First-principles data

crystal & space group & method & mean distance from the As site to its 4 nearest neighbours [Å] \\
\hline
GaAlAs2 & P2/m & GGA-PBEsol & 2.470 \\